DFT results

When Ba3PdSr (Pmn21, #31) is calculated with r²SCAN+rVV10, the V_zz at the Sr nucleus is -4.31 ×10²¹ V/m², the η_Q(Sr) is 0.02, the Sr NQCC (absolute value) is 31.8 MHz, the position of the highest-frequency peak in the strontium NQR spectrum is 5.29 MHz, the V_zz at the Pd nucleus is 1.15 ×10²¹ V/m² and the η_Q(Pd) is 0.35.

We ran r²SCAN+rVV10 on C15H15F3O (P21, #4) and found that its avg. Bader charge (C) is 0.17 e and its avg. Bader charge (H) is 0.04 e.

When an oxygen-site vacancy (VO) in cuspidine (Ca4F2O7Si2) (on the 4e position, fractional coordinates 0.3, 0.54, 0.84) is calculated with DD-RSH-CAM, the (2+/0) thermodynamic transition level above the valence band edge is 5.78 eV and the (2+/0) thermodynamic transition level below the conduction band edge is 3.14 eV.

When HfTi3Mn2 (P4/mmm) is calculated with r²SCAN, the Curie temperature (Tc) is 1090 K, the mean-field ordering temperature is 1370 K, the Curie–Weiss θ is 1370 K and the magnon band width is 439 meV.

When p-type carriers in Ca5O15Ta4 (P-3c1, #165) is calculated with HSE06 + spin-orbit coupling (remark: The holes are so heavy that they may hop rather than move in bands, which the calculation assumes), the thermopower at room temperature for a doping level of 1e+18 cm⁻³ is 800 μV K⁻¹, the thermopower at room temperature for a doping level of 1e+19 cm⁻³ is 602 μV K⁻¹, the thermopower at room temperature for a doping level of 1e+20 cm⁻³ is 403 μV K⁻¹ and the thermopower at room temperature for a doping level of 1e+21 cm⁻³ is 204 μV K⁻¹.

When copper on the antimony site (CuSb) in CuS3Sb (R-3, #148) is calculated with DD-RSH-CAM (remark: further charges may be stable), the (0/-) thermodynamic transition level above the valence band edge is 0.17 eV and the (0/-) thermodynamic transition level below the conduction band edge is 0.94 eV.

When an oxygen substitutional on arsenic (OAs) in As4BeCdSn2 (I-4, #82) is calculated with HSE06, the (+/0) thermodynamic transition level above the valence band edge is 0.11 eV, the (+/0) thermodynamic transition level below the conduction band edge is 0.72 eV, the (0/-) thermodynamic transition level above the valence band edge is 0.25 eV and the (0/-) thermodynamic transition level below the conduction band edge is 0.58 eV.

We ran r²SCAN on O4RhRu (I41md, #109) (remark: The state that began with all its spins parallel has lost its moments, and lies 21 meV per spin above this order in r2SCAN, which is far less than parallel spins do in the model. So its spins don't follow the model, and none of these values can be relied on) and found that its average ruthenium spin moment with its induced spin polarisation included is 0.55 μB.